r2SCAN on HSE06 geometries run on monoclinic ZrO2 (P21/c), Sc on Zr's site next to interstitial H, charge +1, spin 1/2, about C1 symmetry, nucleus: Zr with 7 O at 2.02 to 2.29 Å, 2.18 Å from the atom with the most spin (remark: a lower, rearranged state exists; the isotropic part is numerically unsure by about 3 MHz; the isotropic part lacks core polarization; in a test radical the isotropic part was over 25% off the all-electron value) finished: ⁹¹Zr isotropic hyperfine coupling constant = 10.3 MHz